Simulation summary

When pyrochlore yttrium dititanate (share: 21) is calculated with PBE0 with 21% exact exchange, the PBE0 gap (21% EXX) is 4.85 eV.